DFT results

At the RPBE//rev-vdW-DF2 level, Si₃H₈ adsorbed on a PtSi(011) slab (axes b < a < c), Si-terminated and precovered with 6.3 Cl per nm² (in-plane cell area 1.58 nm²) (remark: the same calculation in rev-vdW-DF2 missed its lab check on clean surfaces) shows an adsorption energy E_ads (negative = bound) of 0.33 eV and a shift in adsorption energy vs. the clean surface (positive if weaker) of 0.03 eV.

According to ωB97M-V//r2SCAN+rVV10, OH adsorbed on α-cristobalite SiO₂(101) with 4.9 NH₂ per nm² (coverage 0.61 × 10¹⁴ cm⁻², molecular state) (remark: not checked against measurements; the surface is metastable, as it has a lower form; at best metastable, as a reacted form is lower in r2SCAN+rVV10) has an adsorption energy (negative if bound) of -0.38 eV.

According to HSE06-D3//r2SCAN+rVV10, WCl₅/hydroxylated bixbyite Y₂O₃(111), bridging OH density 3.1 nm⁻² (coverage 0.52 × 10¹⁴ cm⁻², molecular state) (remark: not checked against measurements; at best metastable, as a reacted form is lower in r2SCAN+rVV10; a bond of the surface opens) has an adsorption energy (negative if bound) of -4.45 eV.

According to RPBE//rev-vdW-DF2, Al(C2H5)3 adsorbed on Al-terminated γ-TiAl(110) precovered with 6.6 C2H5 per nm² (in-plane cell area 1.37 nm²) (remark: the same calculation in rev-vdW-DF2 missed its lab check on clean surfaces; the surface itself rearranges; an adsorbed state may be short-lived; may include a further rebuilding of the surface) has an adsorption energy E_ads (negative = bound) of 0.37 eV.

At the rev-vdW-DF2//r2SCAN+rVV10 level, Si₂H₆ on the GaN(0001) surface with 3/4 ML NH₂ and 1/4 ML NH₃ on the top Ga atoms (coverage 0.95 × 10¹⁴ cm⁻², molecular state) (remark: not checked against measurements; the slab has an unscreened polarization field) shows an adsorption energy (negative if bound) of -0.28 eV.

At the rev-vdW-DF2 level, SiF3CH3 adsorbed on Si/Ti-terminated Ti5Si3(0001) (remark: this method missed its lab check; the program warned about an electronic state) shows an adsorption energy E_ads (negative = bound) of -1.39 eV and a formation energy (gas-phase reference states: CH₄, SiH₄, HF, H₂) of -5.25 eV.

According to RPBE//rev-vdW-DF2, CH4 adsorbed on Al-terminated Ni2Al3(10-11) (remark: the same calculation in rev-vdW-DF2 missed its lab check) has an adsorption energy E_ads (negative = bound) of 0.05 eV.

According to r2SCAN+rVV10//rev-vdW-DF2, AlCl₂I/D0_23-ZrAl₃(110) (Al-terminated) (remark: the same calculation in rev-vdW-DF2 missed its lab check) has an adsorption energy E_ads (negative = bound) of -2.46 eV and a formation energy ΔE_f with respect to solid aluminum and gaseous HCl, HI and H₂ of -5.48 eV.

At the RPBE//rev-vdW-DF2 level, Si2H6 adsorbed on Si-terminated NbSi2(10-12) precovered with 6.5 Br per nm² (1.53 nm² cell) (remark: the same calculation in rev-vdW-DF2 missed its lab check on clean surfaces; the surface itself rearranges; an adsorbed state may be short-lived) shows an adsorption energy E_ads (negative = bound) of 0.23 eV.

At the r2SCAN+rVV10//rev-vdW-DF2 level, I* on Si-terminated CoSi₂(111) with Cl preadsorbed at a coverage of 9.0 nm⁻² (in-plane cell area 1.12 nm²) (remark: the same calculation in rev-vdW-DF2 missed its lab check on clean surfaces; the surface itself rearranges; the layer rearranges into a higher form than its reference, and a lower one may exist; may include a further rebuilding of the surface) shows an adsorption energy E_ads (negative = bound) of -0.81 eV and a shift in adsorption energy vs. the clean surface (positive if weaker) of 1.83 eV.

According to RPBE//rev-vdW-DF2, CH₃O-precovered (7.9 nm⁻²), Si-terminated TaSi₂(10-12) with adsorbed SiH₃CH₃ (in-plane cell area 1.53 nm²) (remark: the same calculation in rev-vdW-DF2 missed its lab check on clean surfaces; the surface itself rearranges; the layer rearranges into a lower form than its reference; an adsorbed state may be short-lived; it may split as it lands; the layer has a lower arrangement that the search missed; the search may have missed a lower arrangement of the layer; may include a further rebuilding of the surface) has an adsorption energy E_ads (negative = bound) of 0.12 eV.

At the r2SCAN+rVV10//rev-vdW-DF2 level, HCOOH adsorbed on the Rh(211) surface with 1.7 preadsorbed EtCp ligands per nm² (in-plane cell area 1.78 nm²) (remark: the same calculation in rev-vdW-DF2 missed its lab check on clean surfaces; the slab's lower magnetic state isn't used) shows an adsorption energy E_ads (negative = bound) of -1.19 eV.

At the r2SCAN+rVV10//rev-vdW-DF2 level, H₂O adsorbed on Mo(110) with a precoverage of 3.6 PF₃ nm⁻² (in-plane cell area 1.12 nm²) (remark: the same calculation in rev-vdW-DF2 missed its lab check on clean surfaces) shows an adsorption energy E_ads (negative = bound) of -1.09 eV and a shift in adsorption energy vs. the clean surface (positive if weaker) of -0.30 eV.

At the rev-vdW-DF2 level, RuCl₂(CO)₃(ads) on Si-precovered Ru(0001) with an Si areal density of 12.6 × 10^14 cm⁻² (in-plane cell area 1.59 nm²) (remark: this method missed its lab check on clean surfaces; the surface itself rearranges; an adsorbed state may be short-lived; it may split as it lands; the layer has a lower arrangement that the search missed; the search may have missed a lower arrangement of the layer) shows an adsorption energy E_ads (negative = bound) of -3.16 eV.

At the RPBE//rev-vdW-DF2 level, HI adsorbed on Al-terminated RuAl(100) precovered with 5.6 I per nm² (1.07 nm² cell) (remark: the same calculation in rev-vdW-DF2 missed its lab check on clean surfaces; an adsorbed state may be short-lived) shows an adsorption energy E_ads (negative = bound) of 0.25 eV.

At the r2SCAN+rVV10//rev-vdW-DF2 level, Ir(acac)(CO)₂ coadsorbed with preadsorbed H (5.5 per nm²) on Ir(211) (1.82 nm² cell, acac: acetylacetonate) (remark: the same calculation in rev-vdW-DF2 missed its lab check on clean surfaces; an adsorbed state may be short-lived) shows an adsorption energy E_ads (negative = bound) of -3.56 eV and a shift in adsorption energy vs. the clean surface (positive if weaker) of 1.54 eV.

At the r2SCAN+rVV10 level, B₂H₆ on the 2×1 reconstructed Si(100) surface terminated by one F per dimer atom (coverage 0.85 × 10¹⁴ cm⁻², molecular state) (remark: not checked against measurements) shows an adsorption energy (negative if bound) of -0.26 eV.

At the r2SCAN+rVV10 level, CoCp2 adsorbed on bare InP(110) (coverage 0.68 per nm², intact) (remark: this method missed its lab check) shows an adsorption energy (negative if bound) of -1.07 eV.

According to HSE06-D3//r2SCAN+rVV10, Ti(OiPr)4 adsorbed on chlorinated rutile TiO2(110), with 2.6 terminal Cl and 2.6 bridging Cl per nm² (coverage 0.44 × 10¹⁴ cm⁻², molecular state) (remark: not checked against measurements; partly dissociated, with a bond stretched by over 18%; depends on the slab's thickness; a bond of the surface opens) has an adsorption energy (negative if bound) of -1.88 eV.

At the rev-vdW-DF2 level, CH₃C(CH₂)NCH₂ adsorbed on the NiSi (010) facet terminated by nickel and silicon (b axis shortest, c axis longest) (remark: this method missed its lab check) shows an adsorption energy E_ads (negative = bound) of -3.47 eV and a formation energy relative to CH₄(g), NH₃(g) and H₂(g) of 2.04 eV.

According to optB88-vdW//rev-vdW-DF2, Rh(CH2CHCH2)(CO)2 adsorbed on Si-terminated MnP-type RhSi(011) (axes b < a < c) precovered with 3.8 CH2CHCH2 per nm² (1.58 nm² cell) (remark: the same calculation in rev-vdW-DF2 missed its lab check on clean surfaces; the layer has a lower arrangement that the search missed) has an adsorption energy E_ads (negative = bound) of -1.63 eV and a shift in adsorption energy vs. the clean surface (positive if weaker) of 1.11 eV.

According to r2SCAN+rVV10//rev-vdW-DF2, SiCl₃OCH₃* on Si-terminated ZrSi₂(021) (c < a < b) (remark: the same calculation in rev-vdW-DF2 missed its lab check; an adsorbed state has a lower form, perhaps behind a barrier) has an adsorption energy E_ads (negative = bound) of -0.47 eV and an E_f vs. CH₄(g), H₂O(g), SiH₄(g), HCl(g) and H₂(g) of -2.75 eV.

At the HSE06-D3//r2SCAN+rVV10 level, MgCp2 adsorbed on amorphous HfO2 with 6.7 F per nm² (coverage 0.84 × 10¹⁴ cm⁻², molecular state) (remark: not checked against measurements; partly dissociated, with a bond stretched by over 18%; one small patch, and a learned potential made the glass; the surface is metastable, as it has a lower form; a bond of the surface opens) shows an adsorption energy (negative if bound) of -1.67 eV.

At the RPBE//rev-vdW-DF2 level, AlCl₃ on Al/Ni-terminated NiAl(110) with 1.2 iPr-dad nm⁻² preadsorbed (1.64 nm² cell, iPr-dad: 1,4-diisopropyl-1,4-diazabutadiene) (remark: the same calculation in rev-vdW-DF2 missed its lab check on clean surfaces) shows an adsorption energy E_ads (negative = bound) of -0.61 eV.

At the rev-vdW-DF2 level, SiH₂Cl₂ adsorbed on a bare TaC(100) slab (coverage 0.78 × 10¹⁴ cm⁻², molecular state) (remark: the same calculation in r2SCAN+rVV10 missed its lab check; at best metastable, as a reacted form is lower in r2SCAN+rVV10) shows an adsorption energy (negative if bound) of -1.64 eV.

According to r2SCAN+rVV10, hexafluoroacetylacetone (enol) adsorbed on a free monolayer of h-BN (coverage 0.74 × 10¹⁴ cm⁻², molecular state) (remark: not checked against measurements) has an adsorption energy (negative if bound) of -0.60 eV.

According to rev-vdW-DF2, CH₃(ads) on C54-TiSi₂(111) (Si-term., 8.8 Br/nm² preadsorbed) (in-plane cell area 1.36 nm²) (remark: this method missed its lab check on clean surfaces; the surface itself rearranges; the layer rearranges into a lower form than its reference; the search may have missed a lower arrangement of the layer; may include a further rebuilding of the surface; the layer is metastable) has an adsorption energy E_ads (negative = bound) of -2.18 eV and a shift in adsorption energy vs. the clean surface (positive if weaker) of 0.00 eV.

According to HSE06-D3//r2SCAN+rVV10, H2O2 adsorbed on bare rutile SnO2(110) (coverage 0.78 per nm², intact) (remark: depends on the slab's thickness; at best metastable, as a reacted form is lower in r2SCAN+rVV10) has an adsorption energy (negative if bound) of -1.52 eV.

At the r2SCAN+rVV10//rev-vdW-DF2 level, SiH₂I₂* on Si-terminated tetragonal WSi₂(112) with Br* preadsorbed at 6.4 nm⁻² (in-plane cell area 1.24 nm²) (remark: the same calculation in rev-vdW-DF2 missed its lab check on clean surfaces; the surface itself rearranges; the layer has a lower arrangement that the search missed) shows an adsorption energy E_ads (negative = bound) of -0.50 eV and a shift in adsorption energy vs. the clean surface (positive if weaker) of 0.16 eV.

According to rev-vdW-DF2, SiH₂I₂ adsorbed on the Si-terminated Mo₃Si(110) surface precovered with 8.9 Si atoms/nm² (in-plane cell area 1.35 nm²) (remark: this method missed its lab check on clean surfaces) has an adsorption energy E_ads (negative = bound) of -0.65 eV.

At the r2SCAN+rVV10 in VASP level, Mo(CO)₆ on the Ti-ended clean TiN(111) slab (coverage 1.08 × 10¹⁴ cm⁻², molecular state) (remark: this method missed its lab check; the slab's magnetism is unchecked; the slab's magnetism is probably much exaggerated) shows an adsorption energy (negative if bound) of -10.16 eV.

At the ωB97M-V//r2SCAN+rVV10 level, InMe3 adsorbed on AlN(0001), with OH on three in four of the top Al atoms and H2O on the rest (coverage 1.00 per nm², intact) (remark: not checked against measurements; the slab has an unscreened polarization field; the surface is metastable, as it has a lower form; a bond of the surface opens) shows an adsorption energy (negative if bound) of -0.98 eV.